Calculated properties

crystal	space group	case	functional	remark	result
FeMnPtPd2Ni3	Pm	-	r²SCAN	-	total magnetic moment per atom 1.28 μB/atom
Sn2Mo2S5Se3	Cm	sheet, 2 monolayers	r2SCAN+D3(BJ)-ATM	doubtful	electron affinity (EA) 5.13 eV
Ta2WTiC4	Cmmm	neutral vacant C site (next to 2 Ta, 2 Ti and 2 W), 32-atom supercell	r²SCAN	-	mean radial shift ⟨Δr⟩ of the defect's first neighbours (negative if inward) 0.109 Å; max. displacement of host atoms 0.128 Å
Nb2AuC	P63/mmc	Ge substituting for C, 1 in 8	PBEsol	-	substitutional energy 4.18 eV
GaFe3N4	P-43m	-	MACE-MPA-0 (machine-learned potential)	-	K_0 62 GPa
Ga5AlN5As	P3m1	neutral vacant As site, 48-atom supercell	LDA	doubtful	M_tot per cell 0.104 Bohr magnetons; largest single-site spin moment (m_max) 0.006 Bohr magnetons
Cs4MgAs2	R-3m	-	r²SCAN	-	isotropic shear modulus μ (Hill approximation) 4.75 GPa; VRH-averaged elastic modulus E 12.59 GPa; elastic stiffness c11 20.14 GPa; elastic stiffness c12 8.44 GPa; elastic stiffness c13 6.04 GPa; elastic stiffness c33 26.35 GPa
Sr2Rh	Fm-3m	(110) surface, 10.2 Å film	SCAN+rVV10	-	N(E) within ~0.2 eV of E_F 0.867 states/eV per atom
IrGaAl4(010) surface	I41/amd	10.5 Å thin film	PBEsol	-	work function Φ 4.54 eV
YSc3GaN5	Imm2	-	PBEsol	-	direction-averaged hole mass m_h (harmonic mean) 0.428 mₑ
K2AcLaS4	P2/m	Zr on the La site, substituted fraction x = 1/4	MS-PBEl	-	M_tot per cell 1.002 Bohr magnetons; largest single-site spin moment (m_max) 0.534 Bohr magnetons
Cu2MnZrS4	Fmm2	Zn on the Cu site, substituted fraction x = 1/8	r²SCAN	doubtful	M_tot per cell 0.000 Bohr magnetons; largest single-site spin moment (m_max) 4.145 Bohr magnetons